Q: What does HSE06 on r2SCAN+rVV10 geometries give for an isolated slab with 6 metal-atom layers built from bulk non-polar Pbcn HfO2 in the (010) orientation (1 adsorbed H2O per face per 25 Å² surface unit cell, indices based on a 4.9 × 5.7 × 5.2 Å unit cell) (remark: not checked against measurements; it may have no barrier to the lower form; only metastable)?
A: The relative energy ΔE taking the bulk m-phase (P21/c) and isolated H2O at 0 K as zero is 235.4 meV per cation.